Simulation summary

Q: What does r²SCAN ΔSCF on r²SCAN+rVV10 geometries give for a surface Hf atom (bonded to 6 O, and to Cl of the adsorbate; 1.1 Å below the adsorbate-free surface's top heavy atom; one of 2 alike) beside reacted AlCl3 (split into AlCl2 (on Hf and O) and Cl (on Hf)) on hydroxylated m-HfO2(001) at a bridging OH coverage of 7.6 nm⁻² (at a coverage of 0.95/nm²) (remark: its lab check passed, but had no case like this; its calibration, in a metal, may not carry over; other products may be lower; less sure for a transition metal in a compound)?
A: The Hf 4f7/2 BE (vs. E_vac of the adsorbate-free surface, one-point calibration to experiment) is 21.35 eV.